Simulation summary

The (110) surface of BaSr2CrF8 (P-1) (3.5 Å film) was studied in HSE06, where its average nearest-neighbour interatomic distance equals 2.209 Å, its separation of the film's two opposite outermost atomic planes equals 2.733 Å and its minimum nearest-neighbour distance equals 1.970 Å. LaYN2 (No. 123) was studied in RPA@r2SCAN, where its excess enthalpy over a mechanical mixture of Fm-3m LaN and Fm-3m YN equals 102.5 meV atom⁻¹. Within r2SCAN, TaPt3S4Se4 (No. 156) is found to have a density of states within about 0.4 eV of the Fermi energy of 0.201 states/eV per atom. Mo5Al (No. 12) was studied in r2SCAN, where its Debye temperature (elastic) equals 464.0 K. The (10-10) surface of CoNiAs (P-62m) (10.4 Å film) was studied in AM05, where its density of states within about 0.2 eV of the Fermi energy equals 0.997 states/eV per atom. Ta2W3Mo2 (No. 166) was studied in PBEsol, where its heat of formation equals -0.13 eV per atom. The neutral point defect V(N) in MnN2Cl2 (No. 12) (calculated in a cell of 35 atoms) was studied in rVV10 (remark: not the ground state; doubtful: the cell isn't fully relaxed), where its net magnetic moment of the simulation cell (spin only) equals 38 Bohr magnetons and its highest spin moment of any atom equals 4.500 Bohr magnetons. Within PBEsol, Y5ScNi2Zn4 (No. 12) is found to have a calculated band gap of 0.00 eV. W substituting for Na (site 1 of 2) in C14 Laves phase Na2Ba (P63/mmc) (1 in 24) was studied in r2SCAN+SOC, where its density of states within about 0.4 eV of the Fermi energy equals 0.900 states/eV per atom. ordered Ba1.5Ca0.5CoNaN (No. 69) was studied in HSE06 (remark: doubtful: the cell and its end members may not have kept one structure), where its excess enthalpy over a mechanical mixture of P4/mmm Ba2CoNaN and P4/mmm Ca2CoNaN equals 31.14 meV atom⁻¹. The (110) facet of Ca2La3Ir2 (No. 12) (film 7.5 angstroms in thickness) was studied in TASK, where its work function φ equals 2.20 eV. Within HSE06, the (10-10) facet of Pd2Au3CuSn6 (No. 164) (film 3.6 angstroms in thickness) is found to have a calculated band gap of 0.00 eV.